monoclinic HfO₂ in P2₁/c, #14, Sr_{Hf}–Hᵢ, charge 0, spin 1/2, about C1 symmetry, nucleus: O with 1 O at 2.08 Å and 4 Hf at 2.18 to 2.44 Å, 2.08 Å from the atom with the most spin | r²SCAN on HSE06 geometries (remark: this charge is never the stable one) | ¹⁷O NQCC: -6.10 MHz | integrated spin magnetization in the atom's Voronoi volume: 0.401 electrons
h-BN, B_{N}–Mg_{B}, at the measured lattice, charge +3, atom: N with 4 B at 1.55 to 1.57 Å, 1.6 Å from the defect | r²SCAN | ground-state partial charge on nitrogen from Bader analysis: -2.25 e | change in N Bader charge relative to the perfect crystal: -0.03 e
clean NiAl(110) surface, ordered monolayer of the sulfonic acid C18H38O3S (R-SO3H → RSO3* + ½ H2, R = octadecyl) | r²SCAN+rVV10 on rev-vdW-DF2 geometries (remark: this kind of calculation missed its lab check) | energetically most favourable coverage on a per-molecule basis, of 3.46 and 4.33: 3.46 molecules/nm²
CdSe in P6₃mc, #186, selenium vacancy at the (0001) I2 stacking fault, charge 0 | r²SCAN (VASP) | relaxation volume far from the fault: -35.1 Å³